Simulation summary

We ran r2SCAN molecular dynamics on the P PKA in cubic gallium monophosphide (F-43m, #216) (single 39.1 eV recoil along [0.32 -0.48 1] in a 144-atom cell at 0 K, 4-fold Ga coordination, launched 26° from the vector to a bonded neighbour, initial line of flight passing 1.0 Å from the Ga atom 2.1 Å ahead) and found that its number of vacant Ga sites left is 0.00, its number of vacant P sites left is 0.00, its number of atoms left out of place (interstitial, shifted or on another element's site) is 3, its number of atoms that took a like atom's site is 1 and its final distance of the struck atom from its site is 6.8 Å.